Simulation summary

crystal; space group; system; functional; shear modulus μ [GPa]; Young's modulus of elasticity [GPa]; measured
half-Heusler TiNiSn; -; -; DFT-r2SCAN; 77; 194; shear modulus = 67.5 GPa (half-Heusler, isotropic polycrystal, printed as c44, RUS), Young's modulus = 171.6 GPa (half-Heusler, polycrystal, RUS)
kieserite (MgSO4·H2O); -; -; DFT-r2SCAN; 33; 83; -
MnCrGeO6; Pm; -; r2SCAN+U; 128; 327; -
YCu2Si2; P4/nmm; -; DFT-r2SCAN; 41.1; 111; -
AuTaS2; P6_3/mmc; -; DFT-r2SCAN; 53; 138; -
KNaCu2O4; P21/m; -; r2SCAN+rVV10; 21; 56; -
CsAlTe2; C2/c; -; r2SCAN+rVV10; 6; 17; -
Al2CO; Pna2_1; -; DFT-PBE; 83; 209; -
CsCuHfTe2Se; Cmcm; -; DFT-r2SCAN; 19; 47; -
BaMg4GeSi2; P4/mmm; -; DFT-r2SCAN; 47.2; 110; -
AgHgI3; Cc; no spin; r2SCAN+rVV10; 5; 14; -
Ti6ZnSn; P-6m2; -; DFT-r2SCAN; 52.8; 137; -
TiFeSi; P-62m; spin polarization neglected; DFT-r2SCAN; 97; 251; -
YbBe2As2; P-3m1; -; DFT-r2SCAN; 52.7; 129; -
PbGeO4; I41/a; -; DFT-r2SCAN; 49; 132; -
Na2Li2HgAs2; P6_3/mmc; spin polarization neglected; DFT-r2SCAN; 10; 27; -